DFT results

Within r²SCAN+rVV10, Rb2PdBr4 (rubidium tetrabromopalladate(II)) (No. 123) is found to have a ΔE_f of -1.33 eV/atom.

Hf5Si3 (No. 193) was studied in r2SCAN, where its ΔE_f equals -0.79 eV/atom. When it is measured, the formation enthalpy is -559 kJ/mol (298 K).

Within r²SCAN+rVV10, KN3 (R-3m) is found to have a ΔE_f of -0.20 eV/atom. Experimentally, KN3 (I4/mcm) has a formation enthalpy of -0.33 kcal/mol, or -0.00358 eV/atom.

As2S3 (diarsenic trisulfide) (No. 5) was studied in r²SCAN+rVV10, where its ΔE_f equals -0.16 eV/atom. Measurements on As2S3 (amorphous) find a formation enthalpy of -66.9 kJ/mol (298.15 K).